DFT results

Compound	Space group	Method	Result
potassium plutonium tungsten oxide (K2PuW3O12)	R-3m, rhombohedral	r2SCAN+U	size of the spin moment per plutonium atom with spin-orbit interaction included 3.35 μB
manganese molybdenum sulfide (MnMo2S4)	C2/m, monoclinic	r2SCAN	effective mass of holes in the b direction 0.55 m₀; effective mass of holes at an angle of 30° to [101] 0.81 m₀; effective mass of holes at an angle of 14° to [10−1] 5.0 m₀
Ca2AgGa2 intermetallic	P4/mbm, tetragonal	r2SCAN	volume 23.4 Å³ per atom
RbAgHfTeSeS	P21/m	r2SCAN+rVV10	CIE L* 62; CIE a* -1; b* (CIELAB color) -6; chroma (C*_ab) 6
calcium copper arsenide (CaCu4As2)	R-3m, rhombohedral	r2SCAN	DOS at E_F 0.19 per eV per atom
LaCu2Sb2O4Se2	I4/mmm	r2SCAN+rVV10	interband contribution to ε_2 at 0.5 eV 28; interband contribution to ε_2 at 0.75 eV 4.2; interband contribution to ε_2 at 1 eV 1.7; interband contribution to ε_2 at 1.25 eV 2.3; interband contribution to ε_2 at 1.5 eV 3.3; interband contribution to ε_2 at 2 eV 3.8
AcGeF7	P21/m, monoclinic	r2SCAN	mean atoms-in-molecules (AIM) basin volume for Ac 20.7 Å³; mean atoms-in-molecules (AIM) basin volume for Ge 5.3 Å³; mean atoms-in-molecules (AIM) basin volume for F 14.9 Å³
Ti6ON5	C2/m	r2SCAN	11 component of the elastic stiffness tensor in Voigt notation 501 GPa; 12 component of the elastic stiffness tensor in Voigt notation 163 GPa; 13 component of the elastic stiffness tensor in Voigt notation 167 GPa; 22 component of the elastic stiffness tensor in Voigt notation 497 GPa; 23 component of the elastic stiffness tensor in Voigt notation 176 GPa; 33 component of the elastic stiffness tensor in Voigt notation 484 GPa
Sc2AlB2	Cmmm	r2SCAN	absorption cross section per particle volume (C_abs/V) for a small sphere immersed in water, 400 to 700 nm 14 μm²/μm³; absorption cross section per particle volume (C_abs/V) for a small sphere immersed in water, 700 to 1350 nm 7.6 μm²/μm³
La3Ru2Sn2	Immm	r2SCAN	DOS at E_F 0.69 per eV per atom
nickel tin selenide (NiSnSe)	Pca21, orthorhombic	r2SCAN	number of 4p electrons per selenium atom in filled states 4.5; mean energy of the filled selenium 4p states measured from the Fermi level -3.65 eV
Sr2MgAu2 intermetallic	C2/m, monoclinic	r2SCAN	interband contribution to ε_2 at 3 eV 3.0; interband contribution to ε_2 at 5 eV 3.9
YBiCu2O2S2	P4mm	r2SCAN shifted to the HSE06 gap	calculated absorption threshold measured from the band-gap energy 0.09 eV; lowest photon energy with direct absorption coefficient α_dir ≥ 10 μm⁻¹ 2.90 eV; direct-transition absorption coefficient α(589 nm) 2.4 per μm; ideal solar cell efficiency η (thickness L = 0.5 μm, direct absorption) 23.3 %
calcium carbide (CaC12)	P6/mmm, hexagonal	r2SCAN+rVV10	number of 2p electrons per carbon atom in filled states 2.9; mean energy of the filled carbon 2p states measured from the Fermi level -7.82 eV
K4V2O3(SO4)4	P-1, triclinic	r2SCAN shifted to the HSE06 gap	lowest photon energy with direct absorption coefficient α_dir ≥ 1 μm⁻¹ 3.45 eV; calculated absorption threshold measured from the band-gap energy 0.01 eV; lowest photon energy with direct absorption coefficient α_dir ≥ 10 μm⁻¹ 3.88 eV; direct-transition absorption coefficient α(589 nm) 0.00 per μm; ideal solar cell efficiency η (thickness L = 0.5 μm, direct absorption) 1.1 %
C15 LaPt2	-	r2SCAN	DOS at E_F 0.30 per eV per atom
Sr2MgGa	P4/mmm	r2SCAN	N_4d(E_F) of Sr in states/(eV·Sr atom) 0.62; N_4s(E_F) of Ga in states/(eV·Ga atom) 0.044; N_4p(E_F) of Ga in states/(eV·Ga atom) 0.80
Sr2MgPd3Sn4 intermetallic	P-4m2, tetragonal	r2SCAN	volume 24.0 Å³ per atom
La2(SO4)3	R-3c	r2SCAN shifted to the HSE06 gap	long-wavelength refractive index 1.49; high-frequency dielectric constant ε_∞ 2.22; refractive index at 589 nm 1.50; long-wavelength Δn 0.004; Δn at 589 nm 0.004; reciprocal dispersive power 70
nickel indium antimonide (Ni6InSb)	Pmm2, orthorhombic	r2SCAN	44 component of the elastic stiffness tensor in Voigt notation 70.8 GPa; 55 component of the elastic stiffness tensor in Voigt notation 41.1 GPa; 66 component of the elastic stiffness tensor in Voigt notation 69.2 GPa
RhPd2Pt9	P4/mmm	r2SCAN	d(log moment)/d(log volume) 4.97; K 247 GPa
barium silver indium germanide (Ba2Ag3In4Ge)	P-4m2, tetragonal	r2SCAN	E_f -0.38 eV atom⁻¹
cesium lithium plutonium telluride (CsLiPuTe3)	Cmcm, orthorhombic	r2SCAN+rVV10	c-axis electron effective mass 2.0 m₀; electron effective mass along the a axis 4.6 m₀
barium platinum aluminum germanide (Ba2Pt6AlGe)	C2/m, monoclinic	r2SCAN	CIE L* 77; CIE a* 0.00; b* (CIELAB color) -2; chroma (C*_ab) 2
francium yttrium manganese telluride (FrYMnTe3)	Cmcm, orthorhombic	r2SCAN	AFM ordering temperature (T_N) 92 K; magnetic transition temperature from mean-field theory (MFT) 189 K; Weiss constant θ -224 K; width of the magnon spectrum 22 meV; maximum magnon propagation speed 15 km/s
lanthanum iron oxide (LaFeO4)	I41/amd, tetragonal	r2SCAN+U	basal-plane hole effective mass 2.9 m₀; m_h* (∥ c) 0.63 m₀
cobalt copper germanide (Co2CuGe2)	Pmma, orthorhombic	r2SCAN	E_f -0.06 eV atom⁻¹
Sr3Pt4As4	Immm	r2SCAN	volume 22.4 Å³ per atom
Ti6MnSe2	P-62m	r2SCAN	unscreened Drude plasma frequency ħω_p 2.55 eV; minimum Drude plasma frequency over polarization directions 1.84 eV; lowest plasmon energy 10.98 eV; plasmonic FOM (−Re ε/Im ε) at 633 nm 0.13; opaque-surface solar absorptance α_sol 41 %; T_vis of a 10 nm film 22 %
Zr2Ir2Al intermetallic	Immm, orthorhombic	r2SCAN	⟨q_Bader⟩(Zr) 1.67 e; ⟨q_Bader⟩(Ir) -2.54 e; ⟨q_Bader⟩(Al) 1.75 e
MoRhPd2 intermetallic	R3m, rhombohedral	r2SCAN	mean atoms-in-molecules (AIM) basin volume for Mo 13.5 Å³; mean atoms-in-molecules (AIM) basin volume for Rh 14.9 Å³; mean atoms-in-molecules (AIM) basin volume for Pd 15.2 Å³
AcCr3(BO3)4	R32, rhombohedral	r2SCAN+U	effective mass of conduction electrons within the a–b plane 4.0 m₀; c-axis electron effective mass 16 m₀